formula, system, method, remark, result
one Na atom on free-standing monolayer 1H-MoS2 with one Mo vacancy, "where it lands, in a periodic sheet of 80 atoms", r2SCAN+rVV10, -, E_HOMO vs. vacuum level on the side with the atom -5.03 eV; ε_LUMO relative to E_vac on the atom's side -4.72 eV
non-crystalline Al2O3 with 7.2 surface OH groups per square nanometer, "thiophene adsorbed, 1.11 nm² cell", transition-state theory on ωB97M-V//r2SCAN+rVV10, not checked against measurements; includes a surface proton's move; one patch of a glass that a learned potential made; the slab has a lower form, Arrhenius activation energy of molecular desorption at 250 °C 0.64 eV; log10 of the rate constant for non-dissociative desorption in s⁻¹ at 150 °C 8.3; log10 of the rate constant for non-dissociative desorption in s⁻¹ at 250 °C 9.8; log10 of the rate constant for non-dissociative desorption in s⁻¹ at 350 °C 10.7; log10 of the rate constant for non-dissociative desorption in s⁻¹ at 450 °C 11.4